Calculated properties

At the rev-vdW-DF2 level, an ordered monolayer of the thiol C6H5F9S (R-SH → RS* + ½ H2, R = 1H,1H,2H,2H-perfluorohexyl) on bare Au(111) (2.29 molecules per nm², 1 per cell) (remark: this kind of calculation missed its lab check; without the metal adatoms that real thiolates bind; without the herringbone reconstruction) shows an adlayer thickness from the outermost atom of the uncoated surface to that of the adsorbates, disregarding hydrogen of 7.0 Å. At the r2SCAN on HSE06 geometries level, Al on Ti's site next to Mg on Ti's site in rutile TiO2 in P42/mnm (charge 0, spin 1/2, about C1 symmetry, nucleus: Ti with 6 O at 1.79 to 2.23 Å, 2.23 Å from the atom with the most spin) (remark: a lower, rearranged state exists) shows a ⁴⁷Ti QCC of -45.4 MHz and a spin density integrated over the atom's Voronoi cell of -0.006 electrons. According to a mean-field microkinetic model on RPBE//rev-vdW-DF2 (worse than guessing on published processes), thermal ALD of Mo5Si3 on Si-terminated Mo5Si3(110) from MoOCl4, then Si2H6 (doses: 10 Pa for 2 s then 100 Pa for 10 s, with 5 s purges) (remark: this model missed its lab check; saturation is unsure, as dense layers rebuild the surface; etching; that may be false, as this functional puts deposition too far uphill; the amount may depend on the film's assumed reach; etching may be this functional's error) has a net number of Mo atoms deposited per unit area per cycle at 300 °C of -2.4 atoms/nm², a net number of Si atoms deposited per unit area per cycle at 300 °C of -1.4 atoms/nm², a net number of Mo atoms deposited per unit area per cycle at 400 °C of -9.4 atoms/nm² and a net number of Si atoms deposited per unit area per cycle at 400 °C of -5.6 atoms/nm². According to HSE06 on r2SCAN+rVV10 geometries, wurtzite GaN co-doped with Mg (25% of cation sites) and Mo (8.33% of cation sites) (zero pressure, single Ga32Mg12Mo4N48 SQS realization, uniform (no nucleation or domain walls) switching through the layered hexagonal structure) (remark: an electronic state is unsure; a structure has almost no gap, so the k-mesh may be too coarse) has a computed E_g (at the transition state) of 0.50 eV. At the RPBE//r2SCAN+rVV10 level, the reaction Ga* + 3 F* + 2 Zn(C2H5)2(g) → Ga vacancy + GaF(C2H5)2(g) + 2 ZnF(C2H5)(g) at a top Ga atom (originally bonded to 5 F) on GaF3(01-12) (5-fold-coordinated site) (in-plane supercell area: 2.01 nm2) (remark: r2SCAN+rVV10 missed its lab check on which materials etch) shows an overall reaction energy per removed atom of 1.41 eV. According to r2SCAN-D4/SMD//B3LYP-D4, the aqueous-phase oxidation of GaCl2(H2O)-SbH2 (a model cluster for GaSb) with Br2 at the Ga-Sb bond (reactants plus 3 explicit H2O, etchant conc. 1 M, multistep oxidative route) (remark: this method missed its lab check; the change with temperature is unreliable; a deeper minimum may come first, from which it would be higher; rough, as its top isn't a saddle; the metal has fewer neighbors than in many solids, so may react far more easily than its film; the metal may hold too few waters; ωB97M-V's barriers on metals are below measured ones) has a log10 of the pseudo-first-order Eyring rate constant per bond in s⁻¹ at 80 °C and 1 mol/L etchant of 10.0. At the DD-PBE0 on HSE06 geometries level, the (As(N)–Mn(Ga)) defect complex in wurtzite GaN (charge +1, spin 3/2, about Cs symmetry, nucleus: Ga with 4 N at 1.93 to 1.95 Å, 3.29 Å from the atom with the most spin, mean of 2 alike) (remark: the sign means little, as η is near 1) shows an e²qQ/h for ⁶⁹Ga of 6.28 MHz. At the RPBE on rescaled rev-vdW-DF2 geometries level, one Ta_Ti substitutional defect at 0.2 Å depth under the TiN(100) surface (remark: the same calculation in rev-vdW-DF2 missed its lab check on pure metals) shows a Ta_Ti defect formation energy with chemical potentials from solid Ta and solid Ti of 1.23 eV. According to HSE06 at r2SCAN's lattice, C on O's site next to Sr on Hf's site in HfO2 in Pca21 (charge -1, at a 3-fold site of O, C1 symmetry, local vibrational mode: the highest of 2, mainly a stretch of O-C) (remark: its lab check passed, but had no case like this) has a ν_harm of 941 1/cm. At the RPBE on r2SCAN+rVV10 geometries level, one Re atom on suspended single-layer 1H-MoTe2 containing one Mo vacancy (remark: not checked against measurements; leaving the opening costs more) shows an activation energy for penetration of the sheet from its lowest-energy site of 5.77 eV. According to r2SCAN+rVV10, one HF molecule in amorphous As2Se3 network (static geometry at the minimum-energy site of one simulation cell, centre 2.92 Å from the closest atom of the guest-free glass, closest contact H···Se = 2.23 Å) (remark: a learned potential made the glass) has a harmonic wavenumber ν̃ of the highest-frequency guest mode in a rigid glass matrix of 3350 1/cm, a rigid-host harmonic frequency ω of guest mode 2 (in descending order of frequency) of 590 1/cm, a rigid-host harmonic frequency ω of guest mode 3 (in descending order of frequency) of 560 1/cm, a 4th largest harmonic wavenumber of the guest species with the host immobilized of 170 1/cm, a 5th largest harmonic wavenumber of the guest species with the host immobilized of 80 1/cm and a 6th largest harmonic wavenumber of the guest species with the host immobilized of 50 1/cm. According to PBEsol on rescaled r2SCAN geometries, a freestanding nanowire (growth direction [100], diameter 2.04 nm) of tetragonal MoSi2 in I4/mmm, No. 139 (78 atoms/cell, cell formula Mo26Si52, 300 K, I ∥ wire axis) (remark: not checked against measurements; functionals differ widely on its moments; its moments gain little, and may vanish with more k-points) has a ballistic conductance of 14.1 G₀, an area-normalized ballistic conductance of 0.336 ×10¹⁵ S/m², a per-area ballistic conductance ratio (G/A)/(G/A)_bulk of 2.85 and a conductivity normalised by its bulk value at the same constant τ of 1.27. At the DFT-r2SCAN level, Re on Zn's site in MgZnO2 in Pmc21 (an ordered alloy) shows a Q_Bader(Re), q = +4 of 2.77 e, a Q_Bader(Re), q = +3 of 2.45 e, a Q_Bader(Re), q = +2 of 2.03 e and a Q_Bader(Re), q = 0 of 1.36 e. According to DFT-HSE06, Ag(Si) in c-Si (charge +1, spin 1, about Cs symmetry, nucleus: Si with 4 Si at 2.35 to 2.36 Å, 6.79 Å from the atom with the most spin, mean of 5 alike) (remark: the ground state is unsure; the isotropic part lacks core polarization) has a ²⁹Si principal hyperfine coupling constant (smallest in magnitude) of -6.07 MHz, an intermediate-magnitude principal value of the ²⁹Si hyperfine tensor of -6.33 MHz and a largest-magnitude principal component of A(²⁹Si) of -13.0 MHz. According to DFT-HSE06, the (Ca(Al)–H(i)) defect complex in sapphire (Al2O3) (charge +2, spin 1, about C1 symmetry, nucleus: O with 3 Al at 1.86 to 1.94 Å and 1 Ca at 2.15 Å, 2.15 Å from the atom with the most spin) has a spin-up minus spin-down p occupation in the atom's PAW sphere of 0.337 electrons. At the r2SCAN-D4//rev-vdW-DF2 level, solid Hg(C9H18NS2)2 (C9H18NS2 has SMILES CC(C)CN(CC(C)C)C(=S)[S-]) (molecular solid, space group: C2/c, formula units per primitive cell: 4) (remark: the same calculation in rev-vdW-DF2 missed its lab check on differences between like compounds) shows a static-lattice sublimation energy of 159.8 kJ/mol, an approximate solid-to-gas enthalpy change at 298 K (static energy change − 2RT) of 154.8 kJ/mol and a D4 term of the sublimation energy excluding zero-point and thermal effects of 104.8 kJ/mol.